Within HISS, a pair made of a substitutional Sb dopant and a substitutional Te dopant (Sb_Si–Te_Si) in diamond cubic elemental silicon [Fd-3m] (net spin 1 μB at charge +2 and 0 μB at charge +1) (remark: it has rearranged away from the named sites; the pair isn't bound at some charges; such values missed their lab check) is found to have a relaxation energy in charge state +2, from the equilibrium geometry of charge state +1 of 0.61 eV and a relaxation energy in charge state +1, from the equilibrium geometry of charge state +2 of 0.35 eV.
Within DD-r2SCAN, Ag on Si's site in zinc-blende SiGe [F-43m] (an ordered alloy, net spin 2 μB at charge -1 and 1 μB at charge -2) (remark: the spin is unsure; such values missed their lab check) is found to have a relaxation energy in charge state -1, from the equilibrium geometry of charge state -2 of 0.09 eV, a Huang–Rhys factor on the q = -1 potential energy surface, starting from the q = -2 structure of 7.1, a ħω_eff, charge state q = -1, along the -1/-2 configuration coordinate of 13 meV, a relaxation energy in charge state -2, from the equilibrium geometry of charge state -1 of 0.10 eV, a Huang–Rhys factor on the q = -2 potential energy surface, starting from the q = -1 structure of 8.0 and a ħω_eff, charge state q = -2, along the -1/-2 configuration coordinate of 13 meV.
Within DD-r2SCAN, Ti on La's site in hexagonal La2O3 [P-3m1] (net spin 1 μB at charge 0 and 0 μB at charge -1, in a metastable form at charge 0) (remark: the spin is unsure; a lower electronic state was found; such values missed their lab check) is found to have a relaxation energy in charge state 0, from the equilibrium geometry of charge state -1 of 1.19 eV and a relaxation energy in charge state -1, from the equilibrium geometry of charge state 0 of 1.56 eV.
Within HISS, a pair made of substitutional N on the O site and a Zn vacancy defect (N_O–Vac_Zn) in B4 zinc(II) oxide (net spin 1 μB at charge 0 and 2 μB at charge -1, in a metastable form at charge 0) (remark: one charge is never the lowest (negative U); may be a broken-symmetry spin state; such values missed their lab check) is found to have a relaxation energy in charge state 0, from the equilibrium geometry of charge state -1 of 0.92 eV, a Huang–Rhys factor on the q = 0 potential energy surface, starting from the q = -1 structure of 29, a ħω_eff, charge state q = 0, along the 0/-1 configuration coordinate of 27 meV, a relaxation energy in charge state -1, from the equilibrium geometry of charge state 0 of 1.08 eV, a Huang–Rhys factor on the q = -1 potential energy surface, starting from the q = 0 structure of 29 and a ħω_eff, charge state q = -1, along the 0/-1 configuration coordinate of 33 meV.
A pair made of substitutional C on the Si site and substitutional Ti on the Si site (C_Si–Ti_Si) in beta-trisilicon tetranitride (net spin 0 μB at charge -2 and 1 μB at charge -3, in a metastable form at charge -2) was studied in HISS (remark: it has rearranged away from the named sites; such values missed their lab check), where its relaxation energy in charge state -2, from the equilibrium geometry of charge state -3 equals 0.77 eV, its Huang–Rhys factor on the q = -2 potential energy surface, starting from the q = -3 structure equals 10, its ħω_eff, charge state q = -2, along the -2/-3 configuration coordinate equals 64 meV, its relaxation energy in charge state -3, from the equilibrium geometry of charge state -2 equals 0.79 eV, its Huang–Rhys factor on the q = -3 potential energy surface, starting from the q = -2 structure equals 11 and its ħω_eff, charge state q = -3, along the -2/-3 configuration coordinate equals 61 meV.
A pair made of substitutional Sc on the Si site and substitutional Sc on the Si site (Sc_Si–Sc_Si) in 4H-carborundum (on the quasi-cubic site of Si and the quasi-cubic site of Si, net spin 1 μB at charge -1 and 0 μB at charge -2) was studied in HSE06 (remark: the pair isn't bound at some charges; such values missed their lab check), where its relaxation energy in charge state -1, from the equilibrium geometry of charge state -2 equals 0.33 eV, its Huang–Rhys factor on the q = -1 potential energy surface, starting from the q = -2 structure equals 5.2, its ħω_eff, charge state q = -1, along the -1/-2 configuration coordinate equals 55 meV, its relaxation energy in charge state -2, from the equilibrium geometry of charge state -1 equals 0.37 eV, its Huang–Rhys factor on the q = -2 potential energy surface, starting from the q = -1 structure equals 5.7 and its ħω_eff, charge state q = -2, along the -1/-2 configuration coordinate equals 58 meV.
Within HSE06, substitutional Sc on the Zn site (Sc_Zn) in zinc telluride [F-43m] (net spin 0 μB at charge +1 and 1 μB at charge 0) (remark: such values missed their lab check) is found to have a relaxation energy in charge state +1, from the equilibrium geometry of charge state 0 of 0.18 eV, a Huang–Rhys factor on the q = +1 potential energy surface, starting from the q = 0 structure of 10, a ħω_eff, charge state q = +1, along the +1/0 configuration coordinate of 16 meV, a relaxation energy in charge state 0, from the equilibrium geometry of charge state +1 of 0.18 eV, a Huang–Rhys factor on the q = 0 potential energy surface, starting from the q = +1 structure of 10 and a ħω_eff, charge state q = 0, along the +1/0 configuration coordinate of 16 meV.
Within DD-r2SCAN, substitutional Ir on the Zr site (Ir_Zr) in m-zirconium oxide (net spin 0 μB at charge -1 and 1 μB at charge -2) (remark: a lower electronic state was found; one charge is never the lowest (negative U); from an extrapolated curve; such values missed their lab check) is found to have a relaxation energy in charge state -2, from the equilibrium geometry of charge state -1 of 1.89 eV.
Within DD-r2SCAN, a pair made of an In vacancy defect and an interstitial F atom (Vac_In–Fᵢ) in bixbyite indium sesquioxide (on the In site with 6 O neighbours at a mean 2.19 Å, net spin 2 μB at charge 0 and 1 μB at charge -1) (remark: the same atoms are lower as another defect; one charge is never the lowest (negative U); such values missed their lab check) is found to have a relaxation energy in charge state 0, from the equilibrium geometry of charge state -1 of 1.51 eV, a Huang–Rhys factor on the q = 0 potential energy surface, starting from the q = -1 structure of 50, a ħω_eff, charge state q = 0, along the 0/-1 configuration coordinate of 28 meV and a ħω_eff, charge state q = -1, along the 0/-1 configuration coordinate of 33 meV.
Substitutional Re on the Ga site (Re_Ga) in beta-gallia (on the Ga site with 6 O neighbours at a mean 2.00 Å, net spin 0 μB at charge +4 and 1 μB at charge +3, in a metastable form at charge +4) was studied in DD-r2SCAN (remark: such values missed their lab check), where its relaxation energy in charge state +4, from the equilibrium geometry of charge state +3 equals 1.12 eV, its Huang–Rhys factor on the q = +4 potential energy surface, starting from the q = +3 structure equals 34, its ħω_eff, charge state q = +4, along the +4/+3 configuration coordinate equals 28 meV, its relaxation energy in charge state +3, from the equilibrium geometry of charge state +4 equals 1.28 eV, its Huang–Rhys factor on the q = +3 potential energy surface, starting from the q = +4 structure equals 35 and its ħω_eff, charge state q = +3, along the +4/+3 configuration coordinate equals 31 meV.
A pair made of substitutional W on the In site and an interstitial F atom (W_In–Fᵢ) in indium gallium zinc oxide [P2/m] (with its cations ordered, on the In site with 6 O neighbours at a mean 2.19 Å, net spin 0 μB at charge +2 and 1 μB at charge +1, in a metastable form at charge +1) was studied in HISS (remark: such values missed their lab check), where its relaxation energy in charge state +2, from the equilibrium geometry of charge state +1 equals 1.16 eV, its Huang–Rhys factor on the q = +2 potential energy surface, starting from the q = +1 structure equals 32, its ħω_eff, charge state q = +2, along the +2/+1 configuration coordinate equals 32 meV, its relaxation energy in charge state +1, from the equilibrium geometry of charge state +2 equals 1.21 eV, its Huang–Rhys factor on the q = +1 potential energy surface, starting from the q = +2 structure equals 35 and its ħω_eff, charge state q = +1, along the +2/+1 configuration coordinate equals 30 meV.
Within HISS, B on the N site (B_N) in cubic boron nitride (net spin 1 μB at charge -1 and 0 μB at charge -2) (remark: such values missed their lab check) is found to have a relaxation energy in charge state -1, from the equilibrium geometry of charge state -2 of 0.82 eV, a Huang–Rhys factor on the q = -1 potential energy surface, starting from the q = -2 structure of 6.4, a ħω_eff, charge state q = -1, along the -1/-2 configuration coordinate of 122 meV, a relaxation energy in charge state -2, from the equilibrium geometry of charge state -1 of 0.85 eV, a Huang–Rhys factor on the q = -2 potential energy surface, starting from the q = -1 structure of 6.2 and a ħω_eff, charge state q = -2, along the -1/-2 configuration coordinate of 133 meV.
A pair made of substitutional N on the O site and substitutional Ta on the Hf site (N_O–Ta_Hf) in monoclinic hafnium dioxide [P2₁/c] (on the O site with 3 Hf neighbours at a mean 2.08 Å, net spin 0 μB at charge +2 and 1 μB at charge +1) was studied in r2SCAN (remark: one charge is never the lowest (negative U); such values missed their lab check), where its relaxation energy in charge state +1, from the equilibrium geometry of charge state +2 equals 3.71 eV.
A pair made of substitutional Ca on the Al site and an interstitial H atom (Ca_Al–Hᵢ) in 2H-aluminium nitride (net spin 1 μB at charge +1 and 0 μB at charge 0) was studied in DD-r2SCAN (remark: such values missed their lab check), where its relaxation energy in charge state +1, from the equilibrium geometry of charge state 0 equals 0.84 eV, its Huang–Rhys factor on the q = +1 potential energy surface, starting from the q = 0 structure equals 15, its ħω_eff, charge state q = +1, along the +1/0 configuration coordinate equals 50 meV, its relaxation energy in charge state 0, from the equilibrium geometry of charge state +1 equals 0.91 eV, its Huang–Rhys factor on the q = 0 potential energy surface, starting from the q = +1 structure equals 15 and its ħω_eff, charge state q = 0, along the +1/0 configuration coordinate equals 53 meV.
Within HSE06, a pair made of substitutional C on the As site and a Ga vacancy defect (C_As–Vac_Ga) in zinc blende gallium(III) arsenide [F-43m] (net spin 1 μB at charge -1 and 2 μB at charge -2, in a metastable form at charge -1) (remark: may be a broken-symmetry spin state; the pair isn't bound at some charges; from an extrapolated curve; such values missed their lab check) is found to have a relaxation energy in charge state -1, from the equilibrium geometry of charge state -2 of 0.15 eV and a Huang–Rhys factor on the q = -1 potential energy surface, starting from the q = -2 structure of 14.
Fe on Hf's site in HfZrO4 [Pc] (net spin 4 μB at charge +2 and 5 μB at charge +1, in a metastable form at charge +1) was studied in r2SCAN (remark: the same atoms are lower as another defect; a lower electronic state was found; from an extrapolated curve; such values missed their lab check), where its relaxation energy in charge state +2, from the equilibrium geometry of charge state +1 equals 0.97 eV and its Huang–Rhys factor on the q = +2 potential energy surface, starting from the q = +1 structure equals 25.
A pair made of a substitutional Al dopant and a substitutional N dopant (Al_Ge–N_Ge) in diamond-cubic germanium [Fd-3m] (net spin 1 μB at charge -1 and 0 μB at charge -2) was studied in r2SCAN (remark: one charge is never the lowest (negative U); such values missed their lab check), where its relaxation energy in charge state -1, from the equilibrium geometry of charge state -2 equals 0.25 eV, its Huang–Rhys factor on the q = -1 potential energy surface, starting from the q = -2 structure equals 16, its ħω_eff, charge state q = -1, along the -1/-2 configuration coordinate equals 16 meV, its relaxation energy in charge state -2, from the equilibrium geometry of charge state -1 equals 0.21 eV, its Huang–Rhys factor on the q = -2 potential energy surface, starting from the q = -1 structure equals 15 and its ħω_eff, charge state q = -2, along the -1/-2 configuration coordinate equals 14 meV.
Within HSE06, Li on Ga's site next to Mg on Ga's site in wurtzite GaN [P63mc] (net spin 1 μB at charge 0 and 2 μB at charge -1, in a metastable form at charge -1) (remark: such values missed their lab check) is found to have a relaxation energy in charge state 0, from the equilibrium geometry of charge state -1 of 1.02 eV, a Huang–Rhys factor on the q = 0 potential energy surface, starting from the q = -1 structure of 37, a ħω_eff, charge state q = 0, along the 0/-1 configuration coordinate of 25 meV, a ħω_eff, charge state q = -1, along the 0/-1 configuration coordinate of 27 meV and a spectral width of the emission at T = 0 K (h⁺ capture, initial q = -1) of 0.43 eV.
Si on Y's site in cubic Y2O3 [Ia-3] (on the Y site with 6 O neighbours at a mean 2.28 Å, net spin 1 μB at charge 0 and 0 μB at charge -1, in a metastable form at charge 0) was studied in r2SCAN (remark: it has rearranged away from the named sites; one charge is never the lowest (negative U); such values missed their lab check), where its relaxation energy in charge state 0, from the equilibrium geometry of charge state -1 equals 1.38 eV, its Huang–Rhys factor on the q = 0 potential energy surface, starting from the q = -1 structure equals 32, its ħω_eff, charge state q = 0, along the 0/-1 configuration coordinate equals 39 meV, its relaxation energy in charge state -1, from the equilibrium geometry of charge state 0 equals 1.38 eV, its Huang–Rhys factor on the q = -1 potential energy surface, starting from the q = 0 structure equals 29 and its ħω_eff, charge state q = -1, along the 0/-1 configuration coordinate equals 43 meV.
Interstitial H in Cu2O [Pn-3m] (net spin 1 μB at charge 0 and 0 μB at charge -1, in a metastable form at charge -1) was studied in DD-r2SCAN (remark: such values missed their lab check), where its relaxation energy in charge state 0, from the equilibrium geometry of charge state -1 equals 0.16 eV, its Huang–Rhys factor on the q = 0 potential energy surface, starting from the q = -1 structure equals 7.7, its ħω_eff, charge state q = 0, along the 0/-1 configuration coordinate equals 17 meV, its relaxation energy in charge state -1, from the equilibrium geometry of charge state 0 equals 0.14 eV, its Huang–Rhys factor on the q = -1 potential energy surface, starting from the q = 0 structure equals 7.6 and its ħω_eff, charge state q = -1, along the 0/-1 configuration coordinate equals 15 meV.
Within HSE06, an interstitial F atom (Fᵢ) in quartz (silicon dioxide) [P3₂21] (net spin 0 μB at charge +1 and 1 μB at charge 0, in a metastable form at charge 0) (remark: the same atoms are lower as another defect; a lower electronic state was found; such values missed their lab check) is found to have a relaxation energy in charge state +1, from the equilibrium geometry of charge state 0 of 2.35 eV, a Huang–Rhys factor on the q = +1 potential energy surface, starting from the q = 0 structure of 30, a ħω_eff, charge state q = +1, along the +1/0 configuration coordinate of 73 meV, a relaxation energy in charge state 0, from the equilibrium geometry of charge state +1 of 4.68 eV, a Huang–Rhys factor on the q = 0 potential energy surface, starting from the q = +1 structure of 98 and a ħω_eff, charge state q = 0, along the +1/0 configuration coordinate of 46 meV.
Substitutional Re on the Al site (Re_Al) in corundum (aluminium oxide) (net spin 2 μB at charge +2 and 3 μB at charge +1) was studied in HISS (remark: such values missed their lab check), where its relaxation energy in charge state +2, from the equilibrium geometry of charge state +1 equals 1.18 eV, its Huang–Rhys factor on the q = +2 potential energy surface, starting from the q = +1 structure equals 14, its ħω_eff, charge state q = +2, along the +2/+1 configuration coordinate equals 78 meV, its relaxation energy in charge state +1, from the equilibrium geometry of charge state +2 equals 1.29 eV, its Huang–Rhys factor on the q = +1 potential energy surface, starting from the q = +2 structure equals 15 and its ħω_eff, charge state q = +1, along the +2/+1 configuration coordinate equals 79 meV.
Substitutional Sc on the Mg site (Sc_Mg) in magnesia [Fm-3m] (net spin 0 μB at charge +1 and 1 μB at charge 0) was studied in HSE06 (remark: such values missed their lab check), where its relaxation energy in charge state +1, from the equilibrium geometry of charge state 0 equals 1.30 eV, its Huang–Rhys factor on the q = +1 potential energy surface, starting from the q = 0 structure equals 16, its ħω_eff, charge state q = +1, along the +1/0 configuration coordinate equals 76 meV, its ħω_eff, charge state q = 0, along the +1/0 configuration coordinate equals 75 meV and its spectral width of the emission at T = 0 K (h⁺ capture, initial q = 0) equals 0.75 eV.
C on O's site in rutile SnO2 [P42/mnm] (net spin 0 μB at charge +6 and 1 μB at charge +5) was studied in DD-r2SCAN (remark: it has rearranged away from the named sites; the same atoms are lower as another defect; one charge is never the lowest (negative U); an unsure charge correction; from an extrapolated curve; such values missed their lab check), where its relaxation energy in charge state +5, from the equilibrium geometry of charge state +6 equals 0.82 eV and its Huang–Rhys factor on the q = +5 potential energy surface, starting from the q = +6 structure equals 29.